Computed values

DFT-HSE06 run on PtAl₄Ge (P4/mmm), (1 0 1) facet, 6.9 Å film finished: calculated band gap = 0.00 eV
DFT-HSE06 run on BaCaSn (Pnma) finished: calculated band gap = 0.61 eV
DFT-HSE06 run on Sr₂Pt₂Sn (C2/c) finished: calculated band gap = 0.00 eV
HSE12s run on Ir2CoZn (I-4m2) finished: calculated band gap = 0.00 eV
DFT-HSE06 run on BaSr₂Ga₂Si₂, film, in (010) orientation,, about 12 Å thick (on the ordered crystal's own axes), with La for the outermost Ba finished: calculated band gap = 0.00 eV
SOGGA run on Ti₃Ir₂Pt (P4/mmm), (1 0 1) facet, 11.1 Å film finished: calculated band gap = 0.00 eV
r2SCAN+SOC run on Zr₂Ru₃PdSi₃ (Amm2), (1 1 0) facet, 3.5 Å film finished: calculated band gap = 0.00 eV
DFT-HSE06 run on La₃PdZn (C2/m) finished: calculated band gap = 0.00 eV
r2SCAN+D3(BJ)-ATM run on PdAu2Sn4 (C2/m), (110) surface, 7.8 Å film finished: calculated band gap = 0.00 eV
DFT-r2SCAN run on PdCrO₄ (Cmmm) finished: calculated band gap = 0.00 eV
HISS run on Mn3B2 (P4/mbm), (101) surface, 7.7 Å film finished: calculated band gap = 0.00 eV
DD-r2SCANH run on Zn₃AsPO₈ (P1) finished: calculated band gap = 6.19 eV
HSE06+D3 run on AsSe₂ (C2/m), freestanding sheet, 5 layers finished: calculated band gap = 1.20 eV
HSEsol run on Ti₄CoZn₃ (P4/mmm), (1 1 0) facet, 8.5 Å film finished: calculated band gap = 0.00 eV
OFR2 run on PtPdSe₂S₂ (C2/m) finished: calculated band gap = 0.27 eV
GW (G0W0 from r2SCAN) run on Ge₄SSe₂Te (Pm), freestanding sheet, 3 layers finished: calculated band gap = 1.53 eV
DFT-PBEsol run on LiRuO₃ (R3̄c), (112̄0) facet, 5.1 Å film finished: calculated band gap = 0.00 eV
DFT-r2SCAN run on GaAl₄InP₃Sb₃ (Pm) finished: calculated band gap = 0.69 eV
sX-LDA run on Ag2TeS (Cmc21) finished: calculated band gap = 0.00 eV
SCAN0 run on Mg₂InPN₄ (Pmn2₁) finished: calculated band gap = 4.24 eV
DFT-HSE06 run on MnNi₂Zn (I4/mmm) finished: calculated band gap = 0.00 eV
r2SCAN-L run on CoNiB (Fdd2) finished: calculated band gap = 0.00 eV
DFT-HSE06 run on Ag7Zn2Ga2 (Imm2) finished: calculated band gap = 0.00 eV
DFT-r2SCAN run on InGa₂AlS₆ (C2/c), (0 0 1) facet, 9.3 Å film finished: calculated band gap = 1.96 eV
DFT-HSE06 run on HgZn4SeTe4 (R3m) finished: calculated band gap = 0.82 eV
DFT-PBEsol run on Ca₂C₃ (Pnnm) finished: calculated band gap = 1.49 eV
DFT-HSE06 run on NiBiO₄ (I4₁md) (remark: doubtful) finished: calculated band gap = 0.96 eV
DFT-r2SCAN run on HfPt2Au (P4/mmm), (110) surface, 7.3 Å film finished: calculated band gap = 0.00 eV
HSE12s run on sodium trifluorocuprate (Pnma) finished: calculated band gap = 6.20 eV
WC run on CaPd₄Bi₂ (P4₂/mnm), (1 0 0) facet, 12.0 Å film finished: calculated band gap = 0.00 eV
DFT-PBEsol run on Sr2Li2CuAgO4 (C2) finished: calculated band gap = 1.83 eV
DFT-HSE06 run on Pb₃SnS₄ (P2₁/m), (0 1 0) facet, 10.3 Å film finished: calculated band gap = 1.41 eV